DFT results

A 2D sheet of BiPd5Se2 (I4/mmm) (3L) was studied in r²SCAN+D3(BJ), where its theoretical band gap Eg equals 0.0 eV. Within GGA-PBEsol, the (110) surface of Co2FeNi2Pt3 (P4mm) (7.6 Å thick) is found to have a theoretical band gap Eg of 0.0 eV.